DFT results

Formula  Space group  Theory  Result
gamma′-Fe3PtN  -  r2SCAN  incompressibility 218 GPa
RhSn4  Pmmn  PBE  cell volume per atom 25.2 Å^3/atom
GaBN2  Pna2_1  PBE  ΔE_f -0.63 eV/atom
Ti2TaS6  P-31m  r2SCAN+rVV10  theoretical density 4.47 g/cm^3; energy relative to competing phases -4 meV atom⁻¹; E_coh 5.49 eV/atom; density of states at the Fermi level 0.40 per eV per atom
Be3(SO4)2Cl2  Fdd2  HSE06  cell volume per atom 16.5 Å^3/atom
CaMn2F6  C2/m  HSE06  calculated band gap E_g 5.83 eV
WCrPt2  Pmm2  r2SCAN  magnetic moment per atom 0.00 μB per atom
Rb3Mg2PbBi3  P2/c  r2SCAN+rVV10  theoretical density 5.60 g/cm^3; E_coh 2.37 eV/atom